DFT results

| compound | system | theory | scissile N–O bond distance [angstrom] | N-O MBO (bond broken on reaction) | iridium–oxygen distance for the bond that the reaction forms [angstrom] | MBO of the Ir–O bond that forms in the reaction |
|---|---|---|---|---|---|---|
| pre-reaction complex of the gas-phase oxygen-atom transfer IrCl3 + N2O → IrOCl3 + N2 | triplet state | ωB97X-D3(BJ) | 1.20 | 1.44 | 2.26 | 0.22 |